Cu$_{4}$NiS$_{7}$Si$_{2}$(102) in No. 1, outermost layer 1.5 Cu (out of Cu$_{4}$NiSi$_{2}$), subsurface 7 S, from the bulk band edges | r2SCAN meta-GGA | conduction band minimum below the vacuum level: 5.19 eV
LiTbGe in P-62m, dilute Ga solute | r2SCAN meta-GGA (remark: it replaces Ge) | solute relaxation volume: 2.6 Å³ per solute atom
Mg$_{3}$SSe$_{2}$ in No. 9, substitutional Fe impurity at the Mg site (FeMg), site 4a: 0.0 0.24 0.51 | r2SCAN+rVV10 with HSE06 band edges | PL FWHM (300 K, electron capture, initial charge +1): 0.35 eV
BaGa(BO3)F2 in P63/m, Si on B's site | r2SCAN with HSE06 band edges | number of unpaired electrons per defect of charge +1: 0.00 | number of unpaired electrons per defect of charge 0: 1 | number of unpaired electrons per defect of charge -1: 0.00
Ga4NbO8 in C2/m, (10-1) surface, ending in O over Ga, O and Ga, from the bulk band edges | HSE06 hybrid DFT | conduction band minimum below the vacuum level: 3.36 eV
Sr6In2N in Fm-3m, (111) surface, ending in Sr3In over N | r2SCAN meta-GGA | γ$_{surf}$: 0.52 J m-2
AlAs, Fe interstitial migration, zinc-blende, 1+ charge state, unpaired electrons: 3 | r2SCAN meta-GGA | migration energy E$_{m}$ for 3D transport: 0.59 eV
sinoite (N$_{2}$OSi$_{2}$), B–Al complex (BSi–AlSi) | HSE06 hybrid DFT (remark: shallow levels aren't counted) | max. stable charge state: 1 e | lowest stable charge state: -2 e